Computed values

Within DFT-HSE06, neutral La_Al in LaZnAl2Si (space group I4mm) (periodic cell with 25 atoms) is found to have a density of states N(E) averaged over approximately EF ± 0.4 eV of 0.383 states/eV per atom.
Within DFT-r2SCAN, a neutral Co vacancy (next to 5 Ag, 2 Co and 5 Cu) in Co3Ag2Cu3 (space group Cm) (24-atom cell) is found to have a density of states N(E) averaged over approximately EF ± 0.4 eV of 0.579 states/eV per atom, a spin polarization ratio near the Fermi energy of -52.28 %, a cell spin magnetic moment of 15.05 Bohr magnetons and a largest local spin magnetic moment μ_spin of 2.005 Bohr magnetons.
P_N in potassium nitride (K3N) (space group P6_3/mcm) (25% P doping) was studied in DFT-r2SCAN, where its density of states N(E) averaged over approximately EF ± 0.4 eV equals 0.771 states/eV per atom.
Within DFT-PBEsol, Sc2FeRuCo4C2 (space group I4/mmm) is found to have a density of states N(E) averaged over approximately EF ± 0.4 eV of 0.617 states/eV per atom, a spin polarization ratio near the Fermi energy of -23.27 %, a G_Hill of 123.8 GPa, an E_VRH of 316.2 GPa, a frequency of the highest optical mode at Γ in the computed cell of 764.2 cm-1 and a largest local spin magnetic moment μ_spin of 0.586 Bohr magnetons.
Au_Co in LaCo (space group P6_3/mmc) (substituted fraction x = 1/16) was studied in HISS, where its density of states N(E) averaged over approximately EF ± 0.4 eV equals 0.494 states/eV per atom, its spin polarization ratio near the Fermi energy equals 15.56 % and its largest local spin magnetic moment μ_spin equals 1.653 Bohr magnetons.
TaRh6Pt5 (space group Cmmm) was studied in DFT-r2SCAN, where its density of states N(E) averaged over approximately EF ± 0.4 eV equals 1.071 states/eV per atom.
Within DFT-PBEsol, Ge_Si in Pd4Si (space group Fdd2) (12.5% Ge doping) (remark: doubtful: the cells may differ in a second way, such as a distortion that only some of them made, so their differences needn't come from the stated change) is found to have a density of states N(E) averaged over approximately EF ± 0.4 eV of 0.483 states/eV per atom.
Within vdW-DF, Ti2V2CN3 (space group R-3m) is found to have a density of states N(E) averaged over approximately EF ± 0.4 eV of 0.605 states/eV per atom.
Within DFT-HSE06, Zr2Sc16As6P9S3 (space group P1) (two widely spaced dopants) is found to have a density of states N(E) averaged over approximately EF ± 0.4 eV of 0.223 states/eV per atom.
Ta3Nb4C2N5 (space group P3m1) was studied in DFT-r2SCAN, where its density of states N(E) averaged over approximately EF ± 0.4 eV equals 0.362 states/eV per atom.
Within rMS-RPBEl, neutral Ti_Ta (site 1 of 2) in TiTaC (space group R3m) (periodic cell with 24 atoms) is found to have a density of states N(E) averaged over approximately EF ± 0.4 eV of 0.624 states/eV per atom.
Within rSCAN, NiAl2 (space group Fm-3m) is found to have a density of states N(E) averaged over approximately EF ± 0.4 eV of 0.434 states/eV per atom.
Within GAM, Sr2Ca2Zn3 (space group R-3m) is found to have a density of states N(E) averaged over approximately EF ± 0.4 eV of 0.823 states/eV per atom.
Within BEEF-vdW, Si_C (next to 3 Hf, 1 Nb and 2 Ta) in Hf3Ta4NbC8 (space group P2/m) (substituted fraction x = 1/16) is found to have a density of states N(E) averaged over approximately EF ± 0.4 eV of 0.287 states/eV per atom.
Within HSE12, Hf_Y (14-fold site) in Y3ZrRh4 (space group P4/mmm) (substituted fraction x = 1/12) is found to have a density of states N(E) averaged over approximately EF ± 0.4 eV of 0.406 states/eV per atom.
A neutral Nb vacancy (site 3 of 4) in Nb7Mo (space group P4/mmm) (32-atom cell) was studied in DFT-HSE06, where its density of states N(E) averaged over approximately EF ± 0.4 eV equals 1.005 states/eV per atom.